DFT results

r2SCAN+rVV10 predicts that the reaction Hf(NMe2)4 → Hf(NMe2)3* + NMe2* (Hf(NMe2)4 = tetrakis(dimethylamido)hafnium) at a full inhibitor layer of butanoic acid (bound by nPrCOOH → C4H7O2* + ½ H2; 6.1 per nm²), less one molecule per cell, on clean copper (111) surface (1.48 nm² cell) (remark: not checked against measurements; a surface atom is drawn up, over an unknown barrier; the inhibitors move aside, over an unknown barrier) has a ΔE_rxn (separated reactants → adsorbed products) of 2.33 eV.